First-principles data

clean Ge(111)-2×2 with adatoms, reaction Ge2H6(g) → Ge2H5* + H* (dissociative adsorption; Ge2H5 goes to the Ge adatom and H to the Ge rest atom) at an adatom and the nearest rest atom (bare Ge and bare Ge), 1.66 nm² cell by r²SCAN+rVV10 → Ge-Ge distance at the transition state (a bond that the reaction forms) 2.84 Å, H-Ge distance at the transition state (a bond that the reaction forms) 1.81 Å, Ge-H distance at the transition state (a bond that the reaction breaks) 1.83 Å, lower bound on the transition state's imaginary frequency 644 cm-1